Calculations on a 2D sheet of CrWMo2As4I4 with LDA (remark: doubtful: the cell and its end members may not have kept one structure) yield an energy of mixing from WMoAs2I2 and CrMoAs2I2 as such sheets of 7.026 meV/atom.